DFT results

Within DFT (PBEsol), Sn2GeSi (Pmm2) is found to have a transverse speed of sound in a polycrystal of 2.487 km/s and an elastic Debye temperature of 272.2 K.
Y₂AuCu (Amm2, No. 38) was studied in LAK (remark: doubtful: it includes the strain energy of another functional's geometry), where its formation energy equals -0.55 eV per atom.
Within optB88-vdW, LiNbS₃ (Amm2, No. 38) (remark: doubtful: it includes the strain energy of another functional's geometry) is found to have a formation energy of -0.97 eV per atom.
Ti₆Ga₂P (P6̄2m, No. 189) was studied in r2SCAN meta-GGA, where its volume equals 15.9 Å³ per atom.
Within PET-OMat-S (machine-learned potential), MnFePt₂Ni₈ (C2/m, No. 12) is found to have a formation energy of -0.12 eV per atom.
GaAl₃N₃P (Amm2, No. 38) was studied in HISS, where its electron effective mass equals 0.29 electron masses.
Within HSE06 hybrid DFT, CsHHfF6 (P1) is found to have a volume of 20.4 Å³ per atom.
copper niobate (P1̄, No. 2) was studied in MACE-MPA-0 (machine-learned potential) (remark: not the ground state), where its bulk modulus equals 94 GPa.
V₅Ru₃ (Cmmm, No. 65) was studied in PET-OMat-S (machine-learned potential), where its formation energy equals -0.30 eV per atom.
Within r2SCAN+D3(BJ), 3R-MoSe2 (R3m) (+1.5% uniaxial strain along [1-100], other dimensions held) is found to have an energy relative to the unstrained cell of 2.597 meV/atom and a uniaxial stress, positive in tension of 2.672 GPa.
Within DFT (PBEsol), Ga3AlP3N (Pmm2) is found to have a lowest optical phonon at the zone centre (negative if imaginary) of 91.05 cm⁻¹.
Within r2SCAN meta-GGA, Cs₂SrF₄ (I4/mmm, No. 139) (under 1 GPa) (remark: without LO-TO splitting) is found to have a highest zone-center phonon of 394 cm⁻¹.
Within HSE06 hybrid DFT, AlAg (Pmmn, No. 59) is found to have a computed band gap of 0.00 eV.
Within DFT (PBEsol), scheelite yttrium niobate is found to have a formation energy of -3.25 eV per atom.
Within HSEsol, YAgGe (P6₃mc, No. 186) is found to have a density of states within about 0.2 eV of the Fermi level of 0.097 states/eV per atom.
Within DFT (PBEsol), SrAlPd₂Ga (I4̄m2, No. 119) (lattice fixed to that of SrMgPd₂Ga) is found to have a density of states within about 0.2 eV of the Fermi level of 0.493 states/eV per atom, a Drude plasma energy (mean over directions) of 5.790 eV, a Drude plasma energy (in the basal plane) of 6.553 eV, a resistivity times mean free path, ρλ (mean over directions) of 11.34 10⁻¹⁶ Ω m² and a resistivity times mean free path, ρλ (in the basal plane) of 8.867 10⁻¹⁶ Ω m².
Measurements on unstrained AuSn2 (Pbca) find a band gap of 0 eV (a metal, no gap). Within LDA (VWN), AuSn2 (Pnnm) (+4.5% biaxial strain in the (010) plane, other dimensions held) is found to have a computed band gap of 0.00 eV.
Hf₂ZrCN₂ (P3m1, No. 156) was studied in r2SCAN meta-GGA, where its lowest optical phonon at the zone centre (negative if imaginary) equals 98.76 cm⁻¹.
Within DFT (PBEsol), RbMgScCl₆ (P312, No. 149) is found to have a bulk modulus of 18 GPa.
SrLa₂SnO₆ (R3̄, No. 148) was studied in SevenNet-l3i5 (machine-learned potential), where its elastic constant C44 equals 38.99 GPa, its Poisson's ratio (Hill average) equals 0.277, its longitudinal speed of sound in a polycrystal equals 5.061 km/s, its transverse speed of sound in a polycrystal equals 2.809 km/s and its elastic Debye temperature equals 367.9 K.
Within DFT (PBEsol), Ga₆N₂P₃As (P3m1, No. 156) ((0001) in-plane biaxial strain of +3%) (remark: without LO-TO splitting) is found to have a highest zone-center phonon of 593 cm⁻¹.
MgHgS₂ (R3̄m, No. 166) was studied in PET-MAD-S 1.6+D3(BJ) (machine-learned potential) (remark: without LO-TO splitting), where its highest zone-center phonon equals 398 cm⁻¹.
NaAgGa2S4 (I-4) was studied in MACE-MPA-0+D3(BJ) (machine-learned potential), where its lowest optical phonon at the zone centre (negative if imaginary) equals 51.27 cm⁻¹.
Ga₄Al₂BP₇ (R3m, No. 160) was studied in PET-OMAD-S (machine-learned potential), where its shear modulus (Hill average) equals 46.64 GPa, its Young's modulus (Hill average) equals 118.5 GPa, its elastic constant C11 equals 150.2 GPa, its elastic constant C12 equals 54.79 GPa, its elastic constant C13 equals 45.93 GPa and its elastic constant C33 equals 180.7 GPa.